[r2SCAN meta-GGA] hexagonal Zn3Ni2IrZr3 in P-62m: resistivity from phonons at 300 K (in the basal plane) = 60.40 μΩ cm, resistivity from phonons at 300 K (along c) = 53.61 μΩ cm, electron-phonon coupling constant λ = 0.570, electrons' mean free path at 300 K = 3.055 nm
[r2SCAN meta-GGA] hexagonal Ba2Zn2SiSn in P-6m2 (remark: doubtful): resistivity from phonons at 300 K (in the basal plane) = 46.04 μΩ cm, resistivity from phonons at 300 K (along c) = 148.2 μΩ cm, electron-phonon coupling constant λ = 0.212, electrons' mean free path at 300 K = 9.650 nm
[r2SCAN meta-GGA] trigonal Cu2LaSrP2 in P-3m1: resistivity from phonons at 300 K (in the basal plane) = 43.68 μΩ cm, resistivity from phonons at 300 K (along c) = 929.6 μΩ cm, electron-phonon coupling constant λ = 0.368, electrons' mean free path at 300 K = 4.957 nm
[r2SCAN meta-GGA] tetragonal W2V5Ti in I4/mmm: resistivity from phonons at 300 K (in the basal plane) = 22.26 μΩ cm, resistivity from phonons at 300 K (along c) = 21.58 μΩ cm, electron-phonon coupling constant λ = 0.967, electrons' mean free path at 300 K = 2.572 nm
[GGA-PBEsol] dhcp Pd: resistivity from phonons at 300 K (in the basal plane) = 13.40 μΩ cm, resistivity from phonons at 300 K (along c) = 25.25 μΩ cm, electrons' mean free path at 300 K = 4.414 nm; vs measured: Pd (Fm-3m): resistivity 10.8 μΩ cm (bulk value); Pd (fcc, Fm-3m): resistivity 10.2 μΩ cm (298 K)
[r2SCAN meta-GGA] tetragonal ZnAgMg in I4mm, at the lattice parameters of MgRhZn: resistivity from phonons at 300 K (in the basal plane) = 3.927 μΩ cm, resistivity from phonons at 300 K (along c) = 5.629 μΩ cm, electron-phonon coupling constant λ = 0.220, electrons' mean free path at 300 K = 24.00 nm
[r2SCAN meta-GGA] hexagonal AlTi4C2Se in P-6m2: resistivity from phonons at 300 K (in the basal plane) = 13.98 μΩ cm, resistivity from phonons at 300 K (along c) = 34.81 μΩ cm, electron-phonon coupling constant λ = 0.127, electrons' mean free path at 300 K = 16.29 nm
[GGA-PBEsol] trigonal Cu2Ni in P-3m1: resistivity from phonons at 300 K (in the basal plane) = 2.924 μΩ cm, resistivity from phonons at 300 K (along c) = 2.977 μΩ cm, electron-phonon coupling constant λ = 0.104, electrons' mean free path at 300 K = 28.47 nm
[GGA-PBEsol] rhombohedral W3C2 in R-3c: resistivity from phonons at 300 K (in the basal plane) = 59.11 μΩ cm, resistivity from phonons at 300 K (along c) = 65.79 μΩ cm, electron-phonon coupling constant λ = 1.449, electrons' mean free path at 300 K = 1.584 nm
[r2SCAN meta-GGA] tetragonal MoZr4 in I4/m: resistivity from phonons at 300 K (in the basal plane) = 76.13 μΩ cm, resistivity from phonons at 300 K (along c) = 59.09 μΩ cm, electron-phonon coupling constant λ = 1.167, electrons' mean free path at 300 K = 1.665 nm
[r2SCAN meta-GGA] V2Pt3Zn in P4/mmm: resistivity from phonons at 300 K (in the basal plane) = 18.41 μΩ cm, resistivity from phonons at 300 K (along c) = 17.89 μΩ cm, electron-phonon coupling constant λ = 0.407, electrons' mean free path at 300 K = 7.494 nm
[GGA-PBEsol] CuZrGe in I4/mmm, on the lattice of CuTiGe: resistivity from phonons at 300 K (in the basal plane) = 9.132 μΩ cm, resistivity from phonons at 300 K (along c) = 10.25 μΩ cm, electron-phonon coupling constant λ = 0.151, electrons' mean free path at 300 K = 18.20 nm
[r2SCAN meta-GGA] tetragonal RhMo2 in I4/mmm: resistivity from phonons at 300 K (in the basal plane) = 8.532 μΩ cm, resistivity from phonons at 300 K (along c) = 11.71 μΩ cm, electron-phonon coupling constant λ = 0.351, electrons' mean free path at 300 K = 11.09 nm
[r2SCAN meta-GGA] Mg3ZnAg2 in P4/mmm: resistivity from phonons at 300 K (in the basal plane) = 5.766 μΩ cm, resistivity from phonons at 300 K (along c) = 6.593 μΩ cm, electron-phonon coupling constant λ = 0.318, electrons' mean free path at 300 K = 18.73 nm
[r2SCAN meta-GGA] hexagonal Hf4SiC2As in P-6m2, at the lattice parameters of Ti4SiC2As: resistivity from phonons at 300 K (in the basal plane) = 17.20 μΩ cm, resistivity from phonons at 300 K (along c) = 37.47 μΩ cm, electron-phonon coupling constant λ = 0.323, electrons' mean free path at 300 K = 9.866 nm
[r2SCAN meta-GGA] hexagonal GaTi4C2Se in P-6m2: resistivity from phonons at 300 K (in the basal plane) = 16.64 μΩ cm, resistivity from phonons at 300 K (along c) = 37.00 μΩ cm, electron-phonon coupling constant λ = 0.184, electrons' mean free path at 300 K = 12.01 nm